DFT results

When GaHgRbF6 in #149 is calculated with HSE, the theoretical electronic band gap is 5.17 eV.
We ran HISS on NiCoZrSi2 in #119 and found that its theoretical electronic band gap is 0.00 eV.
We ran HSEsol on SeTe2 in #1 (remark: doubtful: the cells may differ in a second way, such as a distortion that only some of them made, so their differences needn't come from the stated change) and found that its theoretical electronic band gap is 1.07 eV.
We ran DD-RSH-CAM on MgHg2Zn3S6 in P3m1 and found that its theoretical electronic band gap is 2.34 eV.
We ran mBEEF on Ba5N2S2 in #12 and found that its theoretical electronic band gap is 1.24 eV.
When ScInY2N4 in C2/m is calculated with HISS, the theoretical electronic band gap is 2.52 eV.
When aluminum nitride in #225 (ε_biax = -3.6% in the (001) plane, all other strains zero) is calculated with AM05, the theoretical electronic band gap is 4.68 eV. Experiment gives unstrained AlN (2H, P63mc) a band gap of 6.2 eV (300 K).
When SnSi2 in I41/amd (-2.25% biaxial strain in the (001) plane, other dimensions held) is calculated with TASK, the theoretical electronic band gap is 0.54 eV.